Computed values

compound	system	method	remark	result
Se-substituted GaN (P63mc, N-site dopant fraction 2.78%, dopant concentration 1.2×10²¹ cm⁻³)	neutral dopants on a regular lattice, r2SCAN cell of the dopant-free crystal, SOC off	LAK on r2SCAN geometries	not checked against measurements	Fermi level relative to the conduction band minimum of the undoped host at the same electron concentration with a jellium background 1.304 eV
polar orthorhombic (Pca21) ZrO2 with Sc on 6.25% of the cation sites and compensating vacancies on 1.56% of the O sites	(111) film at +3% biaxial strain, one quasi-random Zr30Sc2O63 cell, single domain, axis 1 the long one and 3 along the polarization as counted from fluorite	r2SCAN+rVV10	not checked against measurements; the polar phase is strongly distorted	elastic stiffness constant C$_{11}$ 228 GPa; elastic stiffness constant C$_{22}$ 348 GPa; elastic stiffness constant C$_{33}$ 363 GPa; elastic stiffness constant C$_{23}$ 100 GPa; elastic stiffness constant C$_{13}$ 53 GPa; elastic stiffness constant C$_{12}$ 70 GPa
MoO$_{2}$* on Si-terminated t-MoSi$_{2}$(112)	-	RPBE//rev-vdW-DF2	the same calculation in rev-vdW-DF2 missed its lab check	adsorption energy (negative values indicate binding) -5.01 eV; formation energy relative to Mo(s), H$_{2}$O(g) and H$_{2}$(g) -1.42 eV
gaseous Mo(SiCl(OSiH3)2)Cl4	-	ωB97X-D3(BJ)	-	magnitude of the dipole moment 2.67 D